First-principles data

Q: What does GGA-PBEsol give for a 2-atom Au cluster on bare RuO2(110) (lowest flat-lying form) (remark: the slab's magnetism may be an artefact)?
A: The minimum Au–Au distance within the cluster is 2.50 Å, the minimum distance to surface O atoms is 2.12 Å, the Q_Bader of the cluster is 0.27 e, the cluster-projected net spin moment, Hirshfeld scheme is 0.0 Bohr magnetons and the adhesion energy relative to the free cluster frozen in its supported geometry (positive = bound) is 2.82 eV.